Simulation summary

| Crystal | Space group | System | Method | Calculated band gap [eV] | measured |
|---|---|---|---|---|---|
| Rb2NiP2 | Cmcm | - | HSE06 with spin-orbit coupling | 1.91 | - |
| U4Ru7As6 | Im-3m | - | DFT-r2SCAN | 0.00 | - |
| monoclinic WVCa2O6 | #14 | - | r2SCAN+rVV10 | 0.27 | - |
| ilmenite-type SnMgO3 | - | - | DD-RSH-CAM with spin-orbit coupling | 6.03 | SnMgO3 (phase not stated): optical gap = 3.38 eV (film, direct allowed, spray-deposited from 1:1 Mg:Sn solution, annealed at 500 C, Tauc plot) |
| triclinic C4S4F6 | #2 | - | r2SCAN+D4 | 0.81 | - |
| Li2Mg2GeO5 | Cmc21 | - | DFT-HSE06 | 4.24 | - |
| rhombohedral VMnMgTe3 | #160 | - | r2SCAN+rVV10 | 0.90 | - |
| hexagonal LaCaKH6 | #174 | - | DFT-r2SCAN | 3.51 | - |
| tetragonal PbAgSF | #129 | - | DFT-HSE06 | 2.23 | - |
| monoclinic SiB2O5 | #5 | - | r2SCAN0 | 10.21 | - |
| YB3O6 | C2 | no spin | DFT-r2SCAN | 5.61 | - |
| Al(OH)3 | R3c | no spin | r2SCAN+rVV10 | 6.26 | - |